First-principles data

DFT-HSE06 gives a Si vacancy near the interface of SiO2 on Si(110) (1.0 Å into the Si from interface 1, at a site bonded to 1 O + 3 Si) (remark: one site in one model; one charge is only metastable; includes a wider rearrangement of the stack; not converged with the cell's size; this method missed its lab check) a +2/+1 trap level above the silicon valence band edge of -0.11 eV, a separation of the Si conduction-band bottom from the +2/+1 charge-state transition level, E_CBM − ε of 1.23 eV, a trap energy ET − EV for the +2/+1 transition, with respect to the a-SiO₂ valence band of 3.43 eV and an EC − Et (+2/+1, a-SiO₂) of 4.05 eV.